DFT results

When Ga vacancy in GaAlP2 (space group I-42d) is calculated with HSE06 (remark: further charges may be stable), the transition level ε(3+/+) measured from the VBM is 0.61 eV, the transition level ε(3+/+) measured down from the CBM is 1.68 eV, the transition level ε(+/2−) measured from the VBM is 1.19 eV, the transition level ε(+/2−) measured down from the CBM is 1.09 eV, the transition level ε(2−/3−) measured from the VBM is 1.60 eV and the transition level ε(2−/3−) measured down from the CBM is 0.68 eV.
When the Ru5Al4Ge (001) surface (space group #123) (top layer a half layer of Ge, then Ru) is calculated with r2SCAN, the surface formation energy is 2.0 J/m².
We ran HSE06 on the NaAu(CN3S2)2·3H2O (001) surface (space group #2) (top layer H, then O, from the bulk band edges) and found that its electron affinity χ is 2.5 eV.
When the (100) surface of Na3CoO3 (space group P-1) (ending in Na over Co, from the bulk band edges) is calculated with HSE06, the electron affinity χ is 1.4 eV.
We ran r2SCAN on the NdCoGe3 (001) surface (space group #107) (top layer Nd, then Ge) and found that its work function φ is 3.0 eV.
We ran r2SCAN on the (10-11) surface of Zr5Sn3N (space group P63/mcm) (ending in ZrSn over ZrSn and ZrSn) and found that its work function φ is 3.7 eV.
We ran HSE06 on the BaW2O6 (021) surface (space group #12) (top layer 2 O, then W, from the bulk band edges) and found that its electron affinity χ is 2.9 eV.
We ran DD-RSH-CAM on C_Zr in ordered Hf0.5Zr0.5O2 (space group #65) and found that its transition level ε(4+/+) measured from the VBM is 1.63 eV, its transition level ε(4+/+) measured down from the CBM is 4.83 eV, its transition level ε(+/0) measured from the VBM is 1.81 eV, its transition level ε(+/0) measured down from the CBM is 4.65 eV, its transition level ε(0/2−) measured from the VBM is 5.31 eV and its transition level ε(0/2−) measured down from the CBM is 1.14 eV.